Q: What does transition-state theory on rev-vdW-DF2//r2SCAN+rVV10 give for the reaction PhCOOH → C7H5O2* + H* (by O-H scission; PhCOOH = benzoic acid) on bare ruthenium(0001) (10 Pa gas pressure, 1.01 nm² cell) (remark: this method missed its lab check on sticking probabilities)?
A: The Arrhenius activation energy of the reaction from the adsorbed state (250 °C) is 0.30 eV, the log10 of the rate constant of the reaction from the adsorbed state in s⁻¹ (250 °C) is 10.0, the log10 of the reverse rate constant in s⁻¹ (250 °C) is 2.8 and the log10 of the reaction probability per collision (250 °C) is 0.0.

Q: What does RPBE on r2SCAN geometries give for a recoiling Ge atom in SiGe (space group F-43m) (bonded to 4 Si, 144-atom cell at 0 K, kicked along [-0.08 -1 -0.75], 33° from pointing at a bonded neighbour, on a line that passes 0.6 Å from the Ge atom 3.9 Å ahead, one trajectory after a recoil of 17.2 eV) (remark: not checked against measurements)?
A: The potential energy over the perfect crystal's (at the trajectory's highest frame) is 12.38 eV.

Task: estimate the LAK on r2SCAN geometries result for an O atom (bonded to 2 Ga and 1 Zn; 3.94 Å from the defect) at an O vacancy (charge +2; the missing O was bonded to 1 In, 1 Ga and 2 Zn; nearest metals Zn at 2.1 Å, Zn at 2.2 Å, Ga at 2.2 Å, In at 2.3 Å and Ga at 2.9 Å) in amorphous InGaZnO4 (cooled at 3 K/ps) (remark: such values missed their lab check; a learned potential made the glass).
Answer: quadrupole coupling C_Q of ¹⁷O -4.33 MHz

Task: estimate the rev-vdW-DF2 result for an ordered monolayer of the alkyne C8H6 (R-C≡CH → RCC* + ½ H2, R = phenyl) on bare Cu(111) (5.21 molecules per nm², 2 per cell) (remark: this kind of calculation missed its lab check; such tilts were far too large).
Answer: mean tilt of the tails from the surface normal 26 degrees

Task: estimate the harmonic transition-state theory on rev-vdW-DF2 result for the reaction AlBr* + H* → Al* + HBr* on Al-terminated γ-TiAl(110) (remark: this method missed its lab check on barriers; only an estimate, as no saddle converged).
Answer: log10 of the forward rate constant in s⁻¹ (200 °C, per site at unit coverages) -12.9, log10 of the forward rate constant in s⁻¹ (300 °C, per site at unit coverages) -8.3, log10 of the forward rate constant in s⁻¹ (400 °C, per site at unit coverages) -5.0 and log10 of the backward rate constant in s⁻¹ (300 °C, per site at unit coverages) 12.3

Task: estimate the HSE06 on r2SCAN geometries result for an O atom (bonded to 2 In, 1 Ga and 1 Zn; 3.88 Å from the defect) at an O vacancy holding one H (charge +1; as H on metal; the missing O was bonded to 4 In; nearest metals In at 2.0 Å, In at 2.3 Å, In at 2.4 Å, In at 2.4 Å and In at 3.4 Å) in In-Ga-Zn oxide (amorphous, 3:1:2 metal atomic ratio) (remark: such values missed their lab check; a learned potential made the glass; the structure isn't a minimum in HSE06; includes a lasting rearrangement of the glass).
Answer: quadrupole coupling C_Q of ¹⁷O 3.99 MHz

Q: What does r2SCAN+rVV10 give for one CH4 molecule in hydrogenated amorphous silicon carbonitride (a-SiCN:H, 39 at.% H, Si36N22C28H54 cell) (saddle-point configuration at the limiting constriction of one cell, centered 1.97 Å from the nearest atom of the unperturbed glass matrix, minimum contact distance 1.91 Å (H to H)) (remark: the glass is a bond-switching model; one of the path's saddles is unconfirmed, so the barrier may be too low)?
A: The harmonic wavenumber of the guest with the glass held still (highest mode) is 3200 cm-1, the harmonic wavenumber of the guest with the glass held still (2nd highest mode) is 3190 cm-1, the harmonic wavenumber of the guest with the glass held still (3rd highest mode) is 3150 cm-1, the harmonic wavenumber of the guest with the glass held still (4th highest mode) is 3020 cm-1, the harmonic wavenumber of the guest with the glass held still (5th highest mode) is 1550 cm-1 and the harmonic wavenumber of the guest with the glass held still (6th highest mode) is 1540 cm-1.

Task: estimate the PBEsol ΔSCF on r2SCAN+rVV10 geometries result for a C atom (in C4H11OSi; bonded to 3 H and Si; one of 2 alike) of the adsorbed product of the step O-H* + SiMe3(OEt) → O-SiMe2(OEt)* + CH4 on amorphous SiO2 with a surface OH density of 4.1 nm⁻² (at a coverage of 0.69/nm²) (remark: its lab check passed, but had no case like this; one small patch, and a learned potential made the glass; the surface is metastable, as it has a lower form; the product may have lower forms).
Answer: core-level C 1s binding energy (from the vacuum level of the adsorbate-free surface, calibrated to one measured line) 289.87 eV

Q: What does HSE06+rVV10 on r2SCAN+rVV10 geometries give for W/1T-TiS2 monolayer with one upper-face S monovacancy (one W atom, no substrate) (remark: the same calculation in r2SCAN+rVV10 missed its lab check)?
A: The binding energy (at its deepest site, against the free atom, positive if bound) is 6.15 eV and the energy relative to an adatom on the pristine sheet (at its deepest site) is -0.87 eV.

Task: estimate the r2SCAN+rVV10 result for the reaction CH2CH(CH3)2* → H* + CH2C(CH3)2(g) (β-hydride elimination; the group's β H atom goes to the Si atom that bore the alkyl) at the two atoms of one dimer (Si-CH2CH(CH3)2 and Si-H) on otherwise saturated H/Si(001)-(2×1) surface (slab area 2.36 nm² per cell) (remark: its k-points omit Γ, so the gap may be too wide).
Answer: lowest unoccupied level of the slab (after the step, with any gaseous product gone, relative to vacuum) -3.40 eV

Q: What does rev-vdW-DF2 give for NH2N/Rh(111)?
A: The net Bader charge on the adsorbate is -0.32 e, the work function change on adsorption (one adsorbate per 1.01 nm²) is -0.73 eV and the highest harmonic wavenumber of the adsorbate is 3448 cm-1.

Task: estimate the transition-state theory on r2SCAN+rVV10 result for the reaction BuSH → SBu* + H* (by S-H scission; BuSH = butanethiol) on bare CoSi2(111), ending in a Si-Co-Si trilayer (1.10 nm² cell, gas at 10 Pa) (remark: this method missed its lab check on sticking probabilities; assumes that the H is carried off).
Answer: log10 of the net rate per site in s⁻¹, ignoring competing reactions (150 °C) 4.4, log10 of the net rate per site in s⁻¹, ignoring competing reactions (250 °C) 4.4, log10 of the net rate per site in s⁻¹, ignoring competing reactions (350 °C) 4.3 and log10 of the net rate per site in s⁻¹, ignoring competing reactions (450 °C) 4.3

Task: estimate the r2SCAN+rVV10 result for perovskite-phase SrCeO3 (cell and ions fully relaxed at 0 GPa, Pnma) (remark: not checked against measurements).
Answer: mean bond length of Sr 2.608 Å, shortest bond of Sr 2.490 Å, effective coordination number of Sr 6.2, largest displacement of Sr from its ideal site 0.31 Å, mean bond length of Ce 2.251 Å and shortest bond of Ce 2.238 Å

Task: estimate the HSE06 hybrid DFT result for La migration by the interstitial mechanism in CuAu-I ordered InGaAs2 (space group P-4m2) (an ordered alloy, path: the lowest for long-range travel within one plane, charge +3) (remark: not checked against measurements).
Answer: migration barrier 0.81 eV

Q: What does r2SCAN meta-GGA give for a F dopant on an O site (F_O) in monoclinic gallium oxide (net charge +1, at the O lattice position having 3 Ga atoms 1.84 to 1.94 Å away) (remark: such values missed their lab check, which had only other elements)?
A: The initial-state Ga 2p binding-energy shift from the perfect crystal (one atom 1.9 Å from the defect's centre) is 0.91 eV and the initial-state Ga 2p binding-energy shift from the perfect crystal (mean over 2 atoms 2.2 Å from the defect's centre) is 0.75 eV.

Task: estimate the harmonic transition-state theory on optB88-vdW//rev-vdW-DF2 result for the reaction Si(CH3)(OC(CH3)(CHC(CH3)(O)))* → acac* + SiCH3* on Mo(110) (acac: acetylacetonate) (remark: the same calculation in rev-vdW-DF2 missed its lab check on barriers).
Answer: log10 of the forward rate constant in s⁻¹ (200 °C) 12.6, log10 of the forward rate constant in s⁻¹ (300 °C) 12.7, log10 of the forward rate constant in s⁻¹ (400 °C) 12.7 and log10 of the backward rate constant in s⁻¹ (300 °C, per site at unit coverages) 5.2